S6 Sn1 Ti1 Zr1 (P3m1, No. 156), -2% uniaxial strain along [11-20]
functional: PET-OMAD-S+D3(BJ) (machine-learned potential)
energy relative to the unstrained cell: 3.178 meV/atom
uniaxial stress, positive in tension: -2.655 GPa